Simulation summary

| formula | symmetry | case | theory | remark | result |
|---|---|---|---|---|---|
| Cu3AsS4 | P-43m | +0.8% biaxial strain in the (001) plane | r2SCAN | - | lowest zone-center optical phonon frequency (negative if imaginary) 79.02 1/cm |
| Al2GaB2Sb5 | R3m, no. 160 | ε_[0001] = -0.5%, uniaxial | r2SCAN | - | lowest zone-center optical phonon frequency (negative if imaginary) 39.73 1/cm |
| Fe4Ca2B4ON | Cmmm, no. 65 | - | PBEsol | - | lowest zone-center optical phonon frequency (negative if imaginary) 156.5 1/cm |
| ZrMgNa2Te4 | P2/m, no. 10 | - | PBEsol | - | lowest zone-center optical phonon frequency (negative if imaginary) 33.27 1/cm |
| ZnCdGe2Sb4 | I-4, no. 82 | - | r2SCAN | - | lowest zone-center optical phonon frequency (negative if imaginary) 44.55 1/cm |
| IrN2 | P2_1/c, no. 14 | +2.4% isotropic strain within the (010) plane | CHGNet 0.3.0 (machine-learned potential) | doubtful | lowest zone-center optical phonon frequency (negative if imaginary) 81.36 1/cm |
| SnCaBaO4 | Cmcm, no. 63 | - | rigid-ion Morse (force field) | - | lowest zone-center optical phonon frequency (negative if imaginary) -138.2 1/cm |
| YCdRbBr6 | P312, no. 149 | - | r2SCAN | - | lowest zone-center optical phonon frequency (negative if imaginary) 31.61 1/cm; relative permittivity ε_r (electronic contribution, averaged over directions) 2.914; long-wavelength index of refraction (isotropic average) 1.707; birefringence Δn (n_e − n_o) -0.118 |